Computed values

DFT (PBEsol) gives rhombohedral In2Li3 (space group R-3m) (+0.5% biaxial strain in the (0001) plane) a DOS near E_F (about ±0.2 eV) of 0.210 states/eV per atom, a strain energy of 0.140 meV atom⁻¹ and a half-trace of the in-plane stress tensor (compression negative) of 0.509 GPa.